With DFT (r2SCAN), we obtain for Y5Bi (Cmmm) an electric field gradient V_zz at Bi of -7.08 ×10²¹ V/m², a bismuth electric field gradient (EFG) asymmetry parameter of 0.29, a magnitude of the Bi quadrupole coupling constant of 72.3 MHz and a highest-frequency Bi NQR line of 12.0 MHz.
Calculations on LaRuZn3 (P21/m) with DFT (r2SCAN) yield a wavelength of the dip in R(λ) of 500 nm and a reflectance at the dip minimum of 51 %.
With DFT (r2SCAN), we obtain for MgBaTe₂O₇ (No. 40) a mean Bader charge on barium atoms of 1.68 e, a mean Bader charge on magnesium atoms of 1.76 e, a mean Bader charge on tellurium atoms of 2.87 e and a mean Bader charge on oxygen atoms of -1.31 e.
Calculations on SrCoZnP (strontium cobalt zinc phosphide) (No. 129) with r2SCAN + spin-orbit coupling yield a magnetocrystalline anisotropy coefficient of -0.19 MJ/m³, a MCA energy of -0.092 meV per magnetic atom and a spin contribution to the magnetization of 0.07 T.
With DFT (r2SCAN), we obtain for Mg₄MnS₅ (magnesium manganese sulfide) (No. 12) an incompressibility of 81 GPa.
With DFT (r2SCAN), we obtain for Y₂NS (No. 160) a net magnetization of 0.17 μB/atom.
Calculations on Tl3O4 (Fd-3m) with DFT (r2SCAN) yield a reflectance at 450 nm of 21 %, a reflectance at 550 nm of 14 %, a reflectance at 633 nm of 6 % and a reflectance at 650 nm of 6 %.
With r2SCAN shifted to the HSE06 gap, we obtain for LiHoZrS4 (Imma) a n (E ∥ a, λ = 589 nm) of 2.85, a refractive index along the b axis at 589 nm of 2.58 and a refractive index at 589 nm for light polarized along c of 2.75.
Calculations on the Sc-Cu-In compound ScCuIn (No. 51) with DFT (r2SCAN) yield an In 5p orbital occupancy per atom of 2.6 and an indium 5p band centre (filled states only, Fermi level at zero) of -2.87 eV.
With DFT (r2SCAN), we obtain for the W-Cr-Ni compound WCrNi₁₄ (No. 123) a cell volume per atom of 10.9 Å^3/atom.
With r2SCAN+rVV10, we obtain for C₂₄H₃₄CoN₂O₁₀ (No. 2) a μ_Co of 2.59 μ_B.
Calculations on the Ti-Ag-Ga compound Ti₄AgGa₅ (No. 123) with DFT (r2SCAN) yield a Ga 4p orbital occupancy per atom of 2.4 and a gallium 4p band centre (filled states only, Fermi level at zero) of -3.41 eV.